Computed values

1. MgGeN2 (magnesium germanium nitride) (space group P4_12_12): r²SCAN rigidity modulus 76 GPa, E 197 GPa
2. Sc4SeS4 (space group C2/m): r²SCAN ρ 3.52 g cm⁻³, decomposition energy (negative if stable) 43 meV per atom, cohesion energy 5.51 eV atom⁻¹, density of states at the Fermi level 0.44 per eV per atom
3. KY2BiAl2Ti2O12 (space group P1), (001) facet: r²SCAN specific surface energy 1.3 J m-2
4. Cd2SnGeO6 (space group R3): HSE06 V/N 12 Å^3/atom
5. RaIn4Se7 (space group Pc): r²SCAN bulk elastic modulus 23 GPa
6. Ba6SrYb2Al6O18 (space group Pnnm): Boltzmann equation in r2SCAN relative coherence contribution to the lattice thermal conductivity at 600 K (BTE, r2SCAN) 47.00 %, r2SCAN BTE mode-averaged phonon linewidth normalized by frequency at 600 K 5.30 %
7. TaZn3 (space group Pm-3m), (110) facet: r²SCAN work function 4.2 eV
8. La2Si2ON4 (space group P2_1): PBEsol formation energy -1.8 eV atom⁻¹
9. BaZr2Ti4O13 (space group C2/m): r2SCANh magnetic moment per atom 0.0 μB/atom
10. Li5Ir4F (space group R-3m): r2SCAN+rVV10 V/N 12 Å^3/atom
11. NaNi4O8 (space group P63/mmc): r2SCAN+U (remark: the magnetic order is undecided) magnetic moment per atom 0.1 μB/atom
12. Ni2BeSi2 (space group P-3m1): r²SCAN magnetic moment per atom 0.0 μB/atom